Simulation summary

We ran r²SCAN on Mn2Mo2Fe (space group P4/m) (1 + 1 superlattice) (remark: doubtful) and found that its magnetic moment is 0.99 Bohr magnetons per atom.
We ran LDA on TmPdSb (space group F-43m) and found that its magnetic moment is 0.51 Bohr magnetons per atom.
When BaSrCuO$_3$ (space group Pmmn, #59) (SL with (m, n) = (2, 2)) is calculated with HSE (remark: doubtful), the magnetic moment is 0.04 Bohr magnetons per atom.
We ran GGA-PBEsol on epsilon carbide (Fe$_3$C) and found that its magnetic moment is 1.37 Bohr magnetons per atom. In the lab, Fe3C (cementite, Pnma) shows a saturation moment per atom of 1.2 μB (291 K, average per Fe atom at 18 C).
We ran GGA-PBEsol on USTe (space group P4/nmm, #129) and found that its magnetic moment is 0.67 Bohr magnetons per atom. In the lab, USTe (PbCl2 type, Pnma) shows a saturation moment per atom of 0.23 μB.
We ran rev-vdW-DF2+SOC on SmOBr (space group P4/nmm, #129) and found that its magnetic moment is 1.65 Bohr magnetons per atom.
When Ti$_4$Fe$_3$Ir (space group P4/mmm, #123) is calculated with PBEsol+SOC, the magnetic moment is 0.08 Bohr magnetons per atom.
We ran GGA-PBEsol on HfPtCo2Ni2 (space group Imm2) (3 + 3 superlattice) and found that its magnetic moment is 0.52 Bohr magnetons per atom.
We ran r²SCAN on Ni$_3$Pt (space group I4/mmm, #139) and found that its magnetic moment is 0.70 Bohr magnetons per atom. When Ni0.75Pt0.25 (alloy) is measured, the saturation moment per atom is 0.44 μB.
We ran r²SCAN on MoWPt$_4$Co$_2$ (space group Amm2, #38) (SL with (m, n) = (1, 1)) and found that its magnetic moment is 0.42 Bohr magnetons per atom.
We ran AM05 on MnCoGe (space group P63/mmc) and found that its magnetic moment is 0.93 Bohr magnetons per atom. As measured, it has a saturation moment per atom of 0.92 μB (Ni2In type).
We ran HISS on Fe3CuBi2Sb2Te4 (space group P1) (2 + 2 superlattice) (remark: not the ground state) and found that its magnetic moment is 0.74 Bohr magnetons per atom.
When Cs2MnCdBr6 (space group P-6m2) (2 + 2 superlattice) is calculated with r²SCAN+rVV10 (remark: not the ground state), the magnetic moment is 0.50 Bohr magnetons per atom.
We ran HISS on CsTmO$_2$ (space group R-3m, #166) and found that its magnetic moment is 0.50 Bohr magnetons per atom.
We ran HISS on CoAgCu$_4$ (space group Amm2, #38) (SL with (m, n) = (1, 1)) and found that its magnetic moment is 0.32 Bohr magnetons per atom.
When V$_4$MoWMnFe (space group Pm, #6) (SL with (m, n) = (2, 2)) is calculated with GGA-PBEsol, the magnetic moment is 0.00 Bohr magnetons per atom.
We ran r²SCAN on CoNiSi2 (space group P21/m) (2 + 2 superlattice) and found that its magnetic moment is 0.12 Bohr magnetons per atom.
When RhCo$_4$ (space group C2/m, #12) is calculated with r²SCAN, the magnetic moment is 1.65 Bohr magnetons per atom.
We ran r²SCAN+D3(BJ) on a freestanding sheet of ErHCl (2L, θ = 180°, Cl atop Cl) and found that its magnetic moment is 0.95 Bohr magnetons per atom.
We ran GGA-PBEsol on U2SOTe2 (space group P21/m) (2 + 2 superlattice) and found that its magnetic moment is 0.66 Bohr magnetons per atom.
We ran GGA-PBEsol on Mn2CoRhZn4 (space group P4/mmm) (2:2 superlattice) and found that its magnetic moment is 1.04 Bohr magnetons per atom.
We ran r²SCAN on FeCo$_3$Ga$_2$ (space group Cmmm, #65) and found that its magnetic moment is 0.97 Bohr magnetons per atom.
When LaCmBr6 (space group P-6) is calculated with PBE0-1/3, the magnetic moment is 0.88 Bohr magnetons per atom.
We ran MS-PBEl on MgFePd$_2$ (space group Pmmm, #47) (remark: not the ground state) and found that its magnetic moment is 0.88 Bohr magnetons per atom.
We ran rSCAN on isoferroplatinum (FePt$_3$) (remark: not the ground state) and found that its magnetic moment is 1.25 Bohr magnetons per atom. Experimentally, FePt3 (disordered fcc, Fm-3m) has a saturation moment per atom of 1 μB (disordered by cold working, low temperature).
We ran N12-SX on Cu$_2$AlFeS$_4$ (space group I-4, #82) and found that its magnetic moment is 0.62 Bohr magnetons per atom.
We ran TM on Ti$_2$Co$_4$CuRh (space group P4/mmm, #123) (SL with (m, n) = (2, 2)) and found that its magnetic moment is 0.35 Bohr magnetons per atom.
We ran rVV10 on a sheet of CrSCl (two layers, parallel, Cl over Cr) and found that its magnetic moment is 1.00 Bohr magnetons per atom.
We ran r²SCAN on CaMnAsH (space group P4/nmm, #129) and found that its magnetic moment is 0.57 Bohr magnetons per atom.
We ran rSCAN on CrFeSi$_2$ (space group Fm-3m, #225) and found that its magnetic moment is 0.44 Bohr magnetons per atom.
When LaDyCo$_4$B$_2$C$_2$ (space group Amm2, #38) (SL with (m, n) = (1, 1)) is calculated with HSE12 (remark: not the ground state), the magnetic moment is 0.52 Bohr magnetons per atom.
When NaCuMnTeSe (space group P3m1, #156) (SL with (m, n) = (1, 1)) is calculated with LDA, the magnetic moment is 1.00 Bohr magnetons per atom.